formula  space group  system  theory  remark  result
Sr2AgCd  Amm2  on the lattice of Sr2AgZn  TPSS  -  N(E) within ~0.2 eV of E_F 0.675 states/eV per atom; average v_F 4.313 10⁵ m/s
ScIrGa5  P4/mmm  -  HSE06  -  formation energy from the elements -0.60 eV per atom
B2 CoGa  Pm-3m  +3% biaxial strain in the (111) plane  MACE-MPA-0 (machine-learned potential)  without LO-TO splitting  highest-frequency Γ mode without LO–TO splitting 223 cm⁻¹
RbK2TlBr4  P2/m  -  PBEsol  -  formation energy from the elements -1.61 eV per atom